According to r²SCAN+rVV10, TlAgMn3Te4 (Ima2) has a V/N of 31 Å^3/atom.
At the HSE06 level, CCl6FGa (P-1) shows a computed bandgap energy of 5.9 eV.
According to r²SCAN+rVV10, the (211) surface of Li2ZnSnTe4 (I-4) has a surface energy per unit area of 0.5 J m⁻².
At the r²SCAN level, Y5NiSe4 (I4/m) (remark: the magnetic order is undecided) shows a max. atomic moment of 0.08 μ_B, a spontaneous magnetization of 0.04 T and an absolute DOS spin polarization at EF of 52 %.
At the r²SCAN+rVV10 level, a (201) slab of Co2SnTeZr2 (P-4m2) (ISPIN = 1) (remark: may be polar) shows a surface energy per unit area of 2.1 J m⁻².
According to r²SCAN, RuAs (P63/mmc) has a B0 of 194 GPa.
At the HSE06 level, lambda-Ta2O5 (Pbam) shows an E_f of -2.9 eV/atom. Experiment gives Ta2O5 (phase not stated) a formation enthalpy of -2050 kJ/mol (293 K).
According to r²SCANh, ordered BeSiAs0.5P1.5 (C2) (remark: without LO-TO splitting) has a maximum zone-center phonon frequency (no LO-TO splitting) of 594 cm-1.
According to r²SCAN, AlB8Mg2Zr (Pm) has a ρ_calc of 3.71 g/cc, a formation energy ΔEcp relative to the most competing phases of 42 meV atom⁻¹, a cohesive energy per atom of 5.55 eV/atom and a N(EF) of 0.11 per eV per atom.
At the r²SCAN level, GeOS (I212121) shows an E_f of -1.0 eV/atom.
According to PBE0, SnO2 (tin dioxide) (Pnma) (ISPIN = 1) has a computed bandgap energy of 4.1 eV. Experiment gives SnO2 (phase not stated) a band gap of 3.5 eV (before swift heavy ion irradiation).
According to HSE06, Be2PdSe3 (P4_2/mmc) has a computed minimum direct energy gap of 2.29 eV and a computed Eg^SOC of 1.70 eV.
At the phonons alone in r²SCAN, at 300 K level, Pt3Re4 (P-3m1) shows an electron mean free path λ at 300 K (r2SCAN) of 3.2 nm.
At the PBEsol, with HSE06's band energies level, wurtzite silicon carbide shows an acoustic-phonon contribution to the hole resistivity, to the nearest 5% of 50 %, a momentum relaxation time τm for holes of 94 fs, a hole mobility μh along the tetragonal, trigonal or hexagonal c axis of 120 cm²/(V s), a hole mobility μh along the most favorable axis, calculated with full matrix elements of 150 cm²/(V s), an absolute value of the Seebeck coefficient S at p = 10¹⁸ cm⁻³ (p-type, same model) of 520 μV K⁻¹ and a m*_DOS,h (HSE06 bands) of 1.66 m_e.
According to r²SCAN+rVV10, ordered InGaGe0.5Si0.5As1.5P0.5 (Cm) has an E_f of -0.3 eV/atom.
According to r²SCAN, Ge2O6Sn (P321) has a total magnetic moment per atom of 0.0 Bohr magnetons per atom.